Calculated properties

Crystal & Space group & Case & Functional & Remark & Result \\
\hline
4H-silicon carbide & - & complex of a Ga-for-Si substitution and a C self-interstitial (Ga_Si–C_i), 4H polytype, charge 0, spin 1/2, on the quasi-cubic site of Si, about Cs symmetry, nucleus: Si with 4 C at 1.79 to 1.86 Å, 1.79 Å from the atom with the most spin, mean of 2 alike & r²SCAN on HSE06 geometries & the isotropic part lacks core polarization & ²⁹Si Fermi contact term -89.7 MHz; axial spin-dipolar term b of the ²⁹Si A-tensor (A∥ = a_iso + 2b) -11.3 MHz \\
amorphous In-Ga-Zn oxide (In:Ga:Zn = 5:1:6) & - & Zn atom (bonded to 4 O at 1.94 to 2.17 Å), defect-free, quenched sample 7 & LAK on r²SCAN geometries & such values missed their lab check; a learned potential made the glass; the sign means little, as η is near 1 & ⁶⁷Zn C_Q 25.5 MHz \\
a Ga vacancy near the interface of pseudomorphic Al0.5Ga0.5N on GaN(0001) & - & 3.5 Å into the Al0.5Ga0.5N from interface 2, the N face, (000-1), of GaN against Al0.5Ga0.5N, at a site bonded to 4 N & HSE06 & one site in one model; a metastable level; the defect moves or rebonds away from this site; a broken-symmetry spin state; this method missed its lab check; includes rebonding & vertical charge transition level above the GaN VBM (charge +2 → +1) 2.69 eV; relaxation energy after the vertical transition from charge +2 to +1 2.48 eV; ΔQ (+2/+1) 10.6 amu^½ Å \\
TaF5 adsorbed on Si-terminated TaSi2(10-12) precovered with 7.9 Cl per nm² & - & cell cross-section 1.53 nm^2 & rev-vdW-DF2 & the surface itself rearranges; the layer rearranges into a lower form than its reference; may include a further rebuilding of the surface & adsorbate net charge from Bader charge analysis -0.12 e; ΔΦ_ads 0.38 eV; maximum harmonic vibrational wavenumber of the adsorbate 695 cm⁻¹ \\
unmodified gold (111) & - & ordered monolayer of the carboxylic acid C7H5F9O2 (R-COOH → RCOO* + ½ H2, R = 1H,1H,2H,2H-perfluorohexyl), grafting density 3.43 molecules/nm², 1 per simulation cell & optB88-vdW on rev-vdW-DF2 geometries & this kind of calculation missed its lab check; such changes were mostly too negative; noisy by about 0.05 eV; without the herringbone reconstruction & work function shift ΔΦ on coating 1.07 eV \\
Cu atom migration along the coincidence-matched Ir(111)/TiN(111) heterointerface with Ti-terminated TiN & - & lattices matched 16:13 by surface cells, in-plane rotation 13.9°, TiN lattice strained to fit by 0.8% and 0.8% & PBEsol & the same calculation in r2SCAN missed its lab check; an idealized interface & energy difference between substitutional Cu and the most stable state of Cu there 0.00 eV \\
gas-phase protolysis Mo(CH2CHCH2)Cp(CO)2 + HBr → MoCpBr(CO)2 + CH3CHCH2 & - & - & ωB97M-V//ωB97X-D3(BJ) & this method missed its lab check on activation energies & activation enthalpy at 298 K relative to the separated reactants on the singlet surface 57.7 kJ/mol \\
Sr- and Nb-codoped o-Hf0.5Zr0.5O2 (Pca2₁), Sr at 6.25% and Nb at 12.5% of the cation sublattice & - & stress-free, single Hf13Zr13Nb4Sr2O64 special quasirandom structure, collective polarization reversal through the nonpolar tetragonal intermediate & LDA & not checked against measurements & end-point energy difference of the switching path (final minus initial) at fixed dopant arrangement -17.5 meV per formula unit; ½ΔP on switching, c-axis component 54.0 μC/cm2 \\
atomic chlorine on the aluminum/nickel-terminated NiAl(110) surface precovered with hydrogen at 12.8 atoms/nm² & - & cell cross-section 0.94 nm^2 & r²SCAN+rVV10//rev-vdW-DF2 & the same calculation in rev-vdW-DF2 missed its lab check on clean surfaces & adsorption energy ΔE_ads (exothermic negative) -3.44 eV; coverage-induced change in adsorption energy from the clean surface (positive if weaker) 0.02 eV \\
pristine (1-102) face of the α polymorph of Al2O3 & - & ordered monolayer of the thiol C10H5F17S (R-SH → RS* + H*, R = 1H,1H,2H,2H-perfluorodecyl, H* on a surface anion), grafting density 3.08 molecules/nm², 3 per simulation cell & rev-vdW-DF2 & - & tail gauche bond count 1 per cell; average number of molecule–surface bonds 1.33 per molecule; average S(molecule)–Al(surface) bond distance 2.32 Å; F_ads–Al_surf bond distance 2.05 Å \\
H2 adsorbed on Ge(100)-(2×1), with one OH and one H on each dimer, and every OH on the same side of the row & - & coverage 0.78 per nm², intact & rev-vdW-DF2//r²SCAN+rVV10 & not checked against measurements & adsorbate binding energy Eb (more negative = stronger binding) -0.08 eV \\
amorphous oxide of In and Zn in the atomic ratio 2:1 & - & O atom (bonded to 2 In and 1 Zn; 3.07 Å from the defect) at interstitial H (charge -1; as a hydroxyl; nearest metals Zn at 2.4 Å, Zn at 2.5 Å, In at 2.7 Å, In at 2.8 Å and In at 3.0 Å) & HSE06 on r²SCAN geometries & such values missed their lab check; a learned potential made the glass; metals trap two of the electrons, and in HSE06 such forms are almost never as stable as charge +1; includes a lasting rearrangement of the glass; the sign means little, as η is near 1 & ¹⁷O quadrupole coupling C_Q (eQV_zz/h) 3.21 MHz \\
oxygen vacancy (V_O) close to the interface of indium-terminated InAs(001) with Al2O3 & - & 4.5 Å into the amorphous Al2O3 from interface 2, the lower cation-terminated (001) face of InAs against Al2O3, at a site bonded to 3 Al & TASK & one site in one model; one charge is only metastable; includes a wider rearrangement of the stack; a nearby site is lower; a lower state of another sort isn't counted; a lower structure may be missing; the same calculation in HSE06 missed its lab check & E(+2/+1) − EV, with EV of InAs 2.93 eV; E(+2/0) − EV, with EV of InAs 1.69 eV \\
the gas-phase dissociative ionization e⁻ + La(vinyl)3 → La(vinyl)2 + C2H3⁺ + 2 e⁻ & - & - & B2GP-PLYP-D3(BJ)//ωB97X-D3(BJ) & not checked against measurements & thermochemical threshold at 0 K 11.93 eV \\
nickel disilicide & - & loosely packed step along the [11-2] direction on the (111) facet, fluorite structure, unreconstructed, terraces terminated by a complete Si-Ni-Si trilayer, single-layer step, from vicinal (375) with terrace width 9.5 Å, third most stable edge termination in PBEsol at mid-range chemical potentials, lowest-coordinated atom 4-fold Ni, Si deficit of 1 per period relative to bulk plus terraces & RPBE on rescaled PBEsol geometries & the same calculation in r2SCAN+rVV10 missed its lab check & formation energy per step period at the center of the chemical potential range bounded by the pure elements 951 meV; ledge energy per unit length at the centre of the chemical potential window set by the pure elements 141.9 meV/Å; step energy per repeat unit under Ni-rich conditions (Δμ_Ni = 0 relative to elemental Ni) 717 meV; step energy per repeat unit under Si-rich conditions (Δμ_Si = 0 relative to elemental Si) 1186 meV \\
copper & Fm-3m, cubic & ordered substitutional alloy with Ag occupying 1/16 of the Cu sites, Cu15Ag (neutral, Im-3m), loaded in tension along [110] with the transverse and shear stresses relaxed & r²SCAN & - & length of the most stretched Cu–Cu bond at 8.1% tensile strain 2.764 Å; length of the most stretched Cu–Cu bond at 8.8% tensile strain 2.785 Å; length of the most stretched Cu–Cu bond at 10% tensile strain 2.827 Å \\
bixbyite yttrium oxide & - & H interstitial (H_i), net spin moment: 1 μB for charge 0, 0 μB for charge -1, metastable defect configuration for charge 0 & HISS & one charge is never the lowest (negative U); the host also self-traps holes; such barriers missed their lab check, and real ones can be far lower & classical hole-capture energy barrier from the crossing of the configuration-coordinate curves, initial charge -1 0.16 eV; Marcus-theory energy barrier to hole capture, initial charge -1 0.08 eV \\
otherwise hydrogen-covered InN(0001) surface & - & reaction OH* + H* → O* + H2(g) (elimination from an adsorbed fragment; the group's H leaves with the other site's H) at two neighbouring top atoms (In-OH and In-H), 0.75 ML H coverage, 1.30 nm² surface cell & r²SCAN+rVV10 & the surface rearranged as it relaxed & Bader charge on the reacting In atom in the transition state 1.60 e; Bader charge on the reacting O atom in the transition state -1.21 e \\
amorphous-phase In2O3 & - & In atom (neighbours O at 2.12, 2.12, 2.14, 2.17, 2.27 and 2.33 Å; nearest metal In at 3.10 Å), quenched sample no. 5, free of defects & r²SCAN ΔSCF & not checked against measurements; a learned potential made the glass & ΔBE(In 3d) relative to the In mean in the defect-free film -0.11 eV \\
product complex of the gas-phase ligand exchange Rh(hfac)(CO)2 + BH3 → RhH(CO)2 + BH2OC(CF3)(CHC(CF3)(O)) & - & singlet; hfac: hexafluoroacetylacetonate & ωB97X-D3(BJ) & - & B–O distance (bond formed in the reaction) 1.53 Å; Mayer bond order of the new B–O bond made by the reaction 1.52 \\
trimolybdenum silicide & Pm-3n, cubic & Li-for-Si substitution (Li_Si), chemical-potential range limited by precipitation of the pure elements or by vacancies forming spontaneously, without other compounds as competing phases & RPBE on r²SCAN geometries & not checked against measurements & Li impurity formation energy in the Mo-rich limit, referenced to bulk Li 0.74 eV; Li impurity formation energy in the Si-rich limit, referenced to bulk Li 1.96 eV \\
the reaction [CH3][N]1[SiH2]2[N]([CH3])[C]12[CH3]* → [CH3][N]1[SiH]2[N]([CH3])[C]12[CH3]* + H* on Ni/Si-terminated NiSi(010) (axes b < a < c) & - & - & RPBE//rev-vdW-DF2 & not checked against measurements; a bond is so stretched that an adsorbate may be little more than its pieces; a pose with a barely broken bond is lower & reaction energy E_rxn, non-interacting separate adsorbates -0.46 eV \\
Mo occupying a Cu site at the coincidence-site-lattice Σ5 (310)[001] symmetric tilt boundary in θ-CuAl2 & - & A = 0.91 nm² per solute & RPBE & not checked against measurements; a lower, rearranged form isn't counted; may depend strongly on the coverage & free-surface minus interface segregation energy per solute atom (Rice-Wang, negative = embrittling), with the most stable site on either fracture surface -0.06 eV \\
bare TiN (100) substrate & - & surface Ti atom (bonded to 5 N, and to N of the adsorbate; 0.1 Å below the adsorbate-free surface's top heavy atom) beside the adsorbed product of the step SiH2(NHtBu)2 → SiH2(NHtBu)* + NHtBu*, coverage 0.86 × 10¹⁴ cm⁻² & PBEsol ΔSCF on r²SCAN+rVV10 geometries & its lab check passed, but had no case like this; the program warned about the relaxation's electronic state; its calibration, in a metal, may not carry over; the product may have lower forms & Ti 2p3/2 binding energy (referenced to the Fermi level, calibrated to one measured line) 454.74 eV \\
wurtzite aluminum nitride & P63mc, hexagonal & Tc-for-Al substitution (Tc_Al), charge +2, spin 1, about C3v symmetry, nucleus: Al with 4 N at 1.86 to 1.97 Å, 3.07 Å from the atom with the most spin, mean of 3 alike & DD-PBE0 on HSE06 geometries & - & ²⁷Al CQ 10.7 MHz; Voronoi spin population of the atom 0.010 electrons \\
Pt2Si & I4/mmm & in shear on (011) along [11-1], other stresses relaxed & PBEsol & - & Cauchy shear stress at 1.4% shear strain 0.96 GPa; Cauchy shear stress at 2.4% shear strain 1.71 GPa; Cauchy shear stress at 3% shear strain 2.10 GPa; Cauchy shear stress at 3.5% shear strain 2.48 GPa; Cauchy shear stress at 4.4% shear strain 3.05 GPa; Cauchy shear stress at 5.2% shear strain 3.35 GPa \\
gaseous ClO3F & - & name: fluorotrioxochlorine & binary-encounter-Bethe (BEB) theory on G0W0 levels//ωB97X-D3(BJ) & not checked against measurements & total electron impact ionisation cross-section at 15 eV 0.112 Å²; total electron impact ionisation cross-section at 20 eV 1.06 Å²; total electron impact ionisation cross-section at 30 eV 3.36 Å²; total electron impact ionisation cross-section at 50 eV 5.97 Å²; total electron impact ionisation cross-section at 70 eV 7.07 Å²; total electron impact ionisation cross-section at 100 eV 7.54 Å² \\
non-crystalline In–Ga–Zn oxide with [In]:[Ga]:[Zn] = 5:1:3 & - & O atom (bonded to 3 In; 3.78 Å from the defect) at interstitial H (charge +1; as a hydroxyl; nearest metals Zn at 2.4 Å, Ga at 2.4 Å, In at 2.4 Å, In at 2.5 Å and Zn at 2.6 Å) & r²SCAN & such values missed their lab check; a learned potential made the glass & ¹⁷O quadrupole coupling C_Q (eQV_zz/h) 4.50 MHz; η (EFG) 0.86 \\
aminated m-HfO2(001) surface with bridging NH2 and bridging OH coverages of 3.8 and 3.8 nm⁻², respectively & - & F atom (in F5W; bonded to W, and to Hf of the surface) of reacted WF6 (split into F5H2NW (with NH2 from the slab, on Hf and O) and F (on Hf)), coverage 0.95 × 10¹⁴ cm⁻² & r²SCAN ΔSCF on r²SCAN+rVV10 geometries & not checked against measurements; the surface is metastable, as it has a lower form; other products may be lower & F 1s XPS chemical shift referenced to the F atom bonded to W in the free WF6 molecule -4.10 eV; F 1s CLS in the initial-state approximation, relative to F bonded to W in isolated WF6 molecules -2.73 eV; electronic relaxation part of the fluorine 1s XPS shift, referenced to F attached to W in WF6 vapour -1.37 eV \\
Li on W's site in amorphous W2C & - & mean over sites & r²SCAN & not checked against measurements; a learned potential made the glass; only 1 site gave a value; sites were chosen for an easy hop of the host's atom & Em into a neighbouring V_W 0.20 eV; vacancy-hop activation energy relative to W self-diffusion (migration barrier difference minus binding energy) 0.28 eV \\
vanadium aluminum carbide & P63/mmc, hexagonal & Ti diffusion via vacancies, replacing aluminum, with an aluminum-site vacancy as its partner & PBEsol on r²SCAN geometries & the same calculation in r2SCAN missed its lab check & activation energy of diffusion at a fixed vacancy concentration 1.03 eV \\
hafnium diboride & P6/mmm, hexagonal & Ni impurity, chemical-potential range limited by precipitation of the pure elements or by vacancies forming spontaneously, without other compounds as competing phases & r²SCAN & this method missed its lab check; may not be converged with the cell's size; this route is in doubt & activation energy for Hf-vacancy-mediated diffusion at equilibrium under Hf-rich conditions, referenced to the most stable site 13.47 eV; equilibrium activation energy Q for diffusion via Hf vacancies in the B-rich limit, measured from its lowest-energy site 6.06 eV \\